Task: estimate the r2SCAN result for an O atom (bonded to 1 In, 1 Ga and 2 Zn at 1.86 to 2.32 Å) in a-InGaZnO$_{4}$ at a low density of 4.75 g/cm³ (quenched structure 8, no defects) (remark: such values missed their lab check; a learned potential made the glass).
Answer: C_Q(¹⁷O) -2.19 MHz and quadrupolar asymmetry 0.67